Computed values

Crystal  Space group  Case  Method  Remark  Result
Ca5Pd2  P-1  Ti substituting for Ca (4-fold site), 1 in 20  r²SCAN+rVV10+SOC  -  density of states within about 0.4 eV of the Fermi energy 0.708 states/eV per atom
monoclinic Pd3Au8  C2/m, No. 12  mercury at the gold position (site 3 of 4), sublattice concentration 1/24  r2SCAN  -  density of states within about 0.4 eV of the Fermi energy 0.295 states/eV per atom
cubic Cu5Sn  F-43m, No. 216  -  vdW-DF3-opt1  -  density of states within about 0.4 eV of the Fermi energy 0.386 states/eV per atom
orthorhombic Ta4IrC2  Cmcm, No. 63  neutral vacant tantalum site (4-fold site), 42-atom supercell  HSEsol  -  density of states within about 0.4 eV of the Fermi energy 0.381 states/eV per atom
orthorhombic HfRuNiZn  Pmmm, No. 47  titanium at the hafnium position, dopant: Ti, 12.5%  HSE12  -  density of states within about 0.4 eV of the Fermi energy 0.149 states/eV per atom
trigonal NbTi5C6  P-3m1, No. 164  tungsten at the titanium position (site 1 of 3), sublattice concentration 1/20  r²SCAN-L  -  density of states within about 0.4 eV of the Fermi energy 0.255 states/eV per atom
hexagonal Nb4AuSiC2  P-6m2, No. 187  nitrogen at the carbon position, sublattice concentration 1/8  r2SCAN  -  density of states within about 0.4 eV of the Fermi energy 0.460 states/eV per atom
trigonal ordered Hf1.5Zr1.5C2N  P-3m1, No. 164  neutral vacant hafnium site (next to 6 C), 36-atom supercell  PBEsol  -  density of states within about 0.4 eV of the Fermi energy 0.232 states/eV per atom
rhombohedral molybdenum diboride  -  silver at the molybdenum position, sublattice concentration 1/8  PBEsol  -  density of states within about 0.4 eV of the Fermi energy 0.321 states/eV per atom
HfZrN2  P-6m2  Nb substituting for Hf, 1 in 9  r²SCAN+D3(BJ)  -  density of states within about 0.4 eV of the Fermi energy 0.257 states/eV per atom
orthorhombic MnSnSb2O8  Cmmm, No. 65  -  PBEsol  not the ground state  density of states within about 0.4 eV of the Fermi energy 0.181 states/eV per atom; spin polarisation near the Fermi level 64.97 %; maximum local spin moment 3.889 Bohr magnetons
Zr2V3W  R-3m  neutral V vacancy, 24-atom cell  r²SCAN-L  -  density of states within about 0.4 eV of the Fermi energy 1.400 states/eV per atom
Ti2Te  I4/mmm  -  HSE06  -  density of states within about 0.4 eV of the Fermi energy 0.537 states/eV per atom
orthorhombic SrCu  Pnma, No. 62  -  HSE06  -  density of states within about 0.4 eV of the Fermi energy 0.487 states/eV per atom
LaFeCoB2  I-4m2  -  BEEF-vdW  doubtful: the average over energy may be far from the value at the Fermi level itself, and can even change the other way  density of states within about 0.4 eV of the Fermi energy 0.629 states/eV per atom
SnMoS2Se2  P1  Cl substituting for S (site 1 of 4), 1 in 12  HISS  -  density of states within about 0.4 eV of the Fermi energy 0.180 states/eV per atom
trigonal ordered HfSSe0.75Te0.25  P3m1, No. 156  arsenic at the sulfur position (site 1 of 4), sublattice concentration 1/12  rVV10  -  density of states within about 0.4 eV of the Fermi energy 0.223 states/eV per atom
monoclinic Hf2NbVN4  Cm, No. 8  neutral vacant nitrogen site (next to 4 Hf, 1 Nb and 1 V), 32-atom supercell  OFR2  -  density of states within about 0.4 eV of the Fermi energy 0.309 states/eV per atom
tetragonal Ti9ScAl26  I4/mmm, No. 139  -  r²SCAN+rVV10  -  density of states within about 0.4 eV of the Fermi energy 0.472 states/eV per atom
rhombohedral Mg2FeCo3  R-3m, No. 166  neutral vacant iron site, 24-atom supercell  HSE12  -  density of states within about 0.4 eV of the Fermi energy 0.263 states/eV per atom; spin polarisation near the Fermi level -8.83 %; net spin magnetization integrated over the cell 31.53 Bohr magnetons; maximum local spin moment 3.235 Bohr magnetons
Ba2Rh3PdSb4  C222  Cd substituting for Sb (site 2 of 3), 1 in 12  HSE06  -  density of states within about 0.4 eV of the Fermi energy 0.444 states/eV per atom
tetragonal WOs2Ga  P4/mmm, No. 123  -  r2SCAN  -  density of states within about 0.4 eV of the Fermi energy 0.550 states/eV per atom
tetragonal Fe16Pt15Sb  I4/mmm, No. 139  -  r2SCAN  -  density of states within about 0.4 eV of the Fermi energy 0.565 states/eV per atom; spin polarisation near the Fermi level -54.60 %; maximum local spin moment 3.244 Bohr magnetons
rhombohedral Bi4As3  R-3m, No. 166  -  r²SCAN+D4+SOC  -  density of states within about 0.4 eV of the Fermi energy 0.498 states/eV per atom